With r²SCAN, we obtain for Cu₃Pd₄Pt [No. 71] a σ_abs/V for a small spherical nanoparticle in water at λ = 400–700 nm of 18 μm²/μm³ and a σ_abs/V for a small spherical nanoparticle in water at λ = 700–1350 nm of 3.4 μm²/μm³. Calculations on Cu₂Se₃Zr [No. 12] with r²SCAN yield a compression modulus of 52 GPa. With r²SCAN, we obtain for KO₅PuRb₂ [No. 71] an enthalpy of formation of -2.2 eV atom⁻¹. Calculations on C₁₆H₁₂N₄O₂₂Rb₂U [No. 2] with r²SCAN+U yield a Bader partial charge averaged over Rb sites of 0.92 e, a Bader partial charge averaged over U sites of 3.10 e, a Bader partial charge averaged over C sites of 1.20 e, a Bader partial charge averaged over O sites of -1.22 e, a Bader partial charge averaged over N sites of -1.28 e and a Bader partial charge averaged over H sites of 0.65 e.